With r²SCAN+rVV10, we obtain for a short-circuited WN(0001)/AlN(0001)/WN(0001) capacitor with a wurtzite film and W-terminated electrodes (8 cation planes thick, NiAs-type WN strained to fit the film, abrupt single-domain model, at the interface that the polarization points toward) (remark: not checked against measurements) a 2D density of Al(film)···W(electrode) close contacts of 27.5 per nm², a shortest distance from a film aluminum atom to an electrode tungsten atom of 2.76 Å and an average Al(film)–W(electrode) contact distance of 3.04 Å.